Computed values

## a Si vacancy with added 2 H near the interface of Si3N4 on Si(001), 1.2 Å into the Si from interface 1
DFT (r2SCAN) results
remark: one site in one model; includes a wider rearrangement of the stack; the carrier is trapped on other atoms nearby; not checked against measurements
binding energy (positive if bound) relative to 2 separate atoms of interstitial H 8.5 Å into the Si (Fermi level at mid-gap of Si): 4.36 eV
binding energy (positive if bound) relative to 2 separate atoms of interstitial H 8.5 Å into the Si (Fermi level at the CBM of Si): 4.18 eV